First-principles data

Cu2GaS3 (Cc) | hybrid DFT (HSE06) | volumetric mass density 4.36 g/cm³ | decomposition energy (negative if stable) 55 meV/atom
TlGe3SbTe5 (R3m) | r²SCAN+rVV10 | volumetric mass density 6.69 g/cm³ | decomposition energy (negative if stable) 26 meV/atom | cohesion energy 3.10 eV atom⁻¹
Mg2As2O7 (C2) | r²SCAN+U | volumetric mass density 3.97 g/cm³; vs experiment: Mg2As2O7 (thortveitite type, C2/m): density 3.982 g/cm³ (directly measured density)
MgCd3(CO3)4 (R-3) | DFT (r2SCAN) | volumetric mass density 4.59 g/cm³ | decomposition energy (negative if stable) 2 meV/atom | cohesion energy 5.16 eV atom⁻¹
MgPdAl (Amm2) | DFT (r2SCAN) | volumetric mass density 5.17 g/cm³ | decomposition energy (negative if stable) 127 meV/atom | cohesion energy 3.67 eV atom⁻¹ | density of states at the Fermi level 0.37 per eV per atom
Er5Ge3N (P6_3/mcm) | DFT (r2SCAN) | volumetric mass density 9.47 g/cm³ | decomposition energy (negative if stable) 12 meV/atom | density of states at the Fermi level 0.10 per eV per atom
cubic ZrO2 | r²SCAN+rVV10 | volumetric mass density 6.25 g/cm³ | decomposition energy (negative if stable) 46 meV/atom | cohesion energy 7.63 eV atom⁻¹; vs experiment: density 5.89 g/cm³ (cubic, single crystal); ZrO2 (phase not stated): cohesive energy 7.7 eV per atom (heat of atomization, solid oxide)
Dy5Cd (Cmmm) | DFT (r2SCAN) | volumetric mass density 8.79 g/cm³ | density of states at the Fermi level 1.09 per eV per atom
CrZn15Ge16P32 (I-4) | hybrid DFT (HSE06) | volumetric mass density 4.09 g/cm³ | decomposition energy (negative if stable) 13 meV/atom
C14 YMg2 (P63/mmc) | DFT (r2SCAN) | volumetric mass density 2.92 g/cm³ | decomposition energy (negative if stable) -6 meV/atom | cohesion energy 2.62 eV atom⁻¹ | density of states at the Fermi level 0.90 per eV per atom
ordered Mg0.2Hg0.8S (I-4m2) | r²SCAN+rVV10 | volumetric mass density 6.57 g/cm³ | decomposition energy (negative if stable) 50 meV/atom | cohesion energy 2.50 eV atom⁻¹
MoSb2O6 (P-1) | DFT (r2SCAN) | volumetric mass density 5.60 g/cm³ | decomposition energy (negative if stable) -9 meV/atom | cohesion energy 4.81 eV atom⁻¹
Tl3NbSe4 (I-43m) | r²SCAN+rVV10 | volumetric mass density 6.99 g/cm³ | decomposition energy (negative if stable) -43 meV/atom | cohesion energy 3.76 eV atom⁻¹
Th3P4-type La3Se4 | DFT (r2SCAN) | volumetric mass density 6.45 g/cm³ | cohesion energy 5.44 eV atom⁻¹ | density of states at the Fermi level 0.971 per eV per atom
Hf3N (Cmmm) | DFT (r2SCAN) | volumetric mass density 13.18 g/cm³ | cohesion energy 6.99 eV atom⁻¹ | density of states at the Fermi level 0.422 per eV per atom
Ta63SbN64 (Fm-3m) | DFT (r2SCAN) | volumetric mass density 14.96 g/cm³ | decomposition energy (negative if stable) 400 meV/atom | cohesion energy 7.28 eV atom⁻¹ | density of states at the Fermi level 0.29 per eV per atom
NiAs2 (Pbca) | DFT (r2SCAN) | volumetric mass density 7.21 g/cm³ | decomposition energy (negative if stable) -53 meV/atom | cohesion energy 3.73 eV atom⁻¹ | density of states at the Fermi level 0.14 per eV per atom; vs experiment: density 7.244 g/cm³ (pararammelsbergite, 298 K, X-ray diffraction)
Ag3Au2Sn (Fddd) | DFT (r2SCAN) | volumetric mass density 12.66 g/cm³ | decomposition energy (negative if stable) 49 meV/atom | cohesion energy 3.15 eV atom⁻¹ | density of states at the Fermi level 0.26 per eV per atom
CdAl4Sb4S (R3m) | r²SCAN+rVV10 | volumetric mass density 4.33 g/cm³ | decomposition energy (negative if stable) 17 meV/atom | cohesion energy 3.41 eV atom⁻¹
CsDyMgTe3 (Cmcm) | r²SCAN+rVV10 | volumetric mass density 5.26 g/cm³ | decomposition energy (negative if stable) -8 meV/atom
Pb15AsSe16 (Im-3m), NSP calculation | r²SCAN+rVV10 | volumetric mass density 8.10 g/cm³ | cohesion energy 3.49 eV atom⁻¹ | density of states at the Fermi level 0.231 per eV per atom
ZrRuSb (F-43m) | r²SCAN+rVV10 | volumetric mass density 8.36 g/cm³ | decomposition energy (negative if stable) 79 meV/atom | cohesion energy 5.81 eV atom⁻¹ | density of states at the Fermi level 1.31 per eV per atom
NaAuGe (Imm2) | DFT (r2SCAN) | volumetric mass density 8.07 g/cm³ | decomposition energy (negative if stable) -46 meV/atom | cohesion energy 3.12 eV atom⁻¹ | density of states at the Fermi level 0.26 per eV per atom
Al(SO4)F (P-1) | r²SCAN+rVV10 | volumetric mass density 3.17 g/cm³ | decomposition energy (negative if stable) -10 meV/atom | cohesion energy 5.13 eV atom⁻¹
NaAlW2O8 (C2/c) | r²SCAN+U | volumetric mass density 5.40 g/cm³ | decomposition energy (negative if stable) 29 meV/atom
rhombohedral perovskite LaCrO3 | DFT (r2SCAN) | volumetric mass density 6.78 g/cm³ | decomposition energy (negative if stable) -126 meV/atom | cohesion energy 6.37 eV atom⁻¹; vs experiment: LaCrO3 (perovskite, Pnma): density 6.74 g/cm³
C4P2F12 (P2_1/c) | r²SCAN+rVV10 | volumetric mass density 2.41 g/cm³ | decomposition energy (negative if stable) 632 meV/atom | cohesion energy 4.23 eV atom⁻¹
TmCuAs2 (P4/nmm) | DFT (r2SCAN) | volumetric mass density 8.78 g/cm³ | decomposition energy (negative if stable) -14 meV/atom | density of states at the Fermi level 0.19 per eV per atom
Cs8CoAu8I16Br7 (P1) | r²SCAN+rVV10 | volumetric mass density 5.70 g/cm³ | decomposition energy (negative if stable) 75 meV/atom | cohesion energy 2.71 eV atom⁻¹
MnO2 (Fd-3m) | DFT (r2SCAN) | volumetric mass density 4.49 g/cm³ | decomposition energy (negative if stable) 84 meV/atom | cohesion energy 4.89 eV atom⁻¹; vs experiment: MnO2 (phase not stated): cohesive energy 1299.1 kJ/mol (298.15 K, atomisation enthalpy at 298 K); MnO2 (pyrolusite, P42/mnm): density 5.026 g/cm³ (specific gravity)
CaPt3 (Pm-3m) | DFT (r2SCAN) | volumetric mass density 15.43 g/cm³ | decomposition energy (negative if stable) 191 meV/atom | cohesion energy 5.41 eV atom⁻¹ | density of states at the Fermi level 1.00 per eV per atom
GaP | DFT (r2SCAN) | volumetric mass density 4.12 g/cm³ | cohesion energy 3.64 eV atom⁻¹; vs experiment: density 4.138 g/cm³ (zinc blende), cohesive energy 168.8 kcal/mol (sphalerite, heat of atomization from formation and evaporation heats)